Calculated properties

LDA+SOC gives a sheet of HfSTe (+2.4% biaxial strain in its plane) a work function of 4.9 eV.
PBE+D3(BJ) gives GaSbSe2Te (space group C2/m, no. 12) (+3% biaxial (100) strain at constant perpendicular cell length) (remark: doubtful) a density of states within about 0.2 eV of the Fermi level of 0.286 states/eV per atom and an energy relative to the unstrained cell of 14.12 meV/atom.
r²SCAN predicts that the Ni-Sc compound NiSc (space group Pm-3m, no. 221) (at the lattice parameters of NiTi) has a density of states within about 0.2 eV of the Fermi level of 0.542 states/eV per atom, a mean Fermi velocity of 6.998 10⁵ m/s and a largest spin moment on one atom of 0.000 μB.
LDA gives SnGeO4 (space group Cmmm) a volume of 10 Å³ per atom.
PBE+D3 predicts that ordered Cd0.25Zn0.75Se (space group P3m1, no. 156) (remark: doubtful: it includes the strain energy of another functional's geometry) has an energy of formation of -0.7 eV per atom.
RPBE predicts that ordered Ge1.5Si0.5C (space group P3m1, no. 156) (under 0.5 GPa) has a density of states within about 0.2 eV of the Fermi level of 0.279 states/eV per atom.
GGA-PBE predicts that KScTi2O6 (space group P4/mmm) has a lattice constant a of 3.876 Å, a lattice constant c of 7.675 Å, a density of 3.971 g/cm³ and a mean distance to the nearest neighbour of 2.072 Å.
HSE gives the tin titanium oxide SnTiO3 (space group R-3, no. 148) a calculated smallest direct gap of 2.902 eV.
r²SCAN predicts that ordered Ge0.5Si4.5C2 (space group Cm, no. 8) (ε_biax = +1.5% in the (100) plane) has a longest distance from C to its first shell of neighbours of 2.078 Å and a strain normal to the (100) plane of -0.602 %.
EAM (force field) predicts that the Co-Pt-Ni compound CoPt2Ni (space group Cm, no. 8) has a shear modulus (Hill average) of 57.86 GPa, a Young's modulus (Hill average) of 159.7 GPa, a Poisson's ratio (Hill average) of 0.380, a longitudinal speed of sound in a polycrystal of 4.254 km/s, a transverse speed of sound in a polycrystal of 1.870 km/s and an elastic Debye temperature of 269.1 K.
LAK predicts that TaWNi6 (space group P-6m2) (-0.8% biaxial strain in the (0001) plane) has a calculated band gap of 0.0 eV.
MACE-MPA-0 (machine-learned potential) predicts that the manganese vanadium nitride MnVN2 (space group R-3m, no. 166) has a volume of 8 Å³ per atom.
GGA-PBEsol gives wurtzite CdS (space group P6_3mc, no. 186) (+1% strain applied along the [11-20] axis) an energy relative to the unstrained cell of 0.341 meV/atom and a uniaxial stress, positive in tension of 0.496 GPa.
GGA-PBE gives NiMoAl10 (space group P312) (-0.5% biaxial strain in the (0001) plane) a strain normal to the (0001) plane of 0.509 %.
LDA predicts that NbS4Sb (space group P3m1, no. 156) (remark: doubtful: it includes the strain energy of another functional's geometry) has an energy of formation of -0.7 eV per atom.
GGA-PBE predicts that the tantalum niobium phosphide Ta2NbP3 (space group Amm2, no. 38) has a density of states within about 0.2 eV of the Fermi level of 0.163 states/eV per atom.